Computed values

Formula, Space group, Theory, Density of electronic states at ε_F [per eV per atom]
NiSb₃Zr₅, P6₃/mcm, r²SCAN, 0.68